Calculated properties

Q: What does r²SCAN+rVV10 give for the (100) surface of paramontroseite VO2 (space group Pnma) (18.5 Å film) (remark: doubtful: it includes the strain energy of another functional's geometry)?
A: The γ_surf is 0.72 J/m2.

Task: estimate the MACE-MPA-0 (machine-learned potential) result for the (100) surface plane of tetragonal In₂AlNAs₂ (space group I4̄m2) (thickness t = 5.9 Å).
Answer: γ_surf 0.57 J/m2

Q: What does hybrid DFT (HSE06) give for the (111) surface of VCr (space group Fd-3m) (13.3 Å film) (remark: doubtful: it includes the strain energy of another functional's geometry)?
A: The γ_surf is 3.36 J/m2.

Q: What does MS1 give for the (001) surface plane of cubic SrPtGe (space group P2₁3) (thickness t = 6.6 Å) (remark: doubtful: it includes the strain energy of another functional's geometry)?
A: The γ_surf is 1.05 J/m2.

Task: estimate the SOGGA result for the (110) surface plane of tetragonal Rh₅Cu (space group P4/mmm) (thickness t = 7.6 Å) (remark: doubtful: it includes the strain energy of another functional's geometry).
Answer: γ_surf 2.86 J/m2

Q: What does rMS-RPBEl give for the (0001) surface of MoRu2 (space group P63/mmc) (13.0 Å film)?
A: The γ_surf is 2.20 J/m2.

Q: What does PET-OMAD-S (machine-learned potential) give for the (112̄0) surface plane of AlB2-type BaGa₂ (thickness t = 4.4 Å)?
A: The γ_surf is 0.65 J/m2.

Task: estimate the hybrid DFT (HSE06) result for the (110) surface plane of tetragonal Mg₃AgCu₂ (space group P4/mmm) (thickness t = 6.6 Å) (remark: doubtful: it includes the strain energy of another functional's geometry).
Answer: γ_surf 0.98 J/m2

Q: What does hybrid DFT (HSE06) give for the (001) surface plane of tetragonal TiW₂ (space group I4/mmm) (thickness t = 19.0 Å) (remark: doubtful: it includes the strain energy of another functional's geometry)?
A: The γ_surf is 4.68 J/m2.

Task: estimate the hybrid DFT (HSE06) result for the (100) surface plane of monoclinic CoPdNi (space group C2/m) (thickness t = 21.3 Å) (remark: doubtful: it includes the strain energy of another functional's geometry).
Answer: γ_surf 1.34 J/m2

Task: estimate the hybrid DFT (HSE06) result for the (110) surface of AuSb (space group Fm-3m) (10.0 Å film) (remark: doubtful: it includes the strain energy of another functional's geometry).
Answer: γ_surf 0.63 J/m2

Task: estimate the DFT (PBEsol) result for the (110) surface of Ti3Fe4Ga (space group P4/mmm) (8.2 Å film).
Answer: γ_surf 2.58 J/m2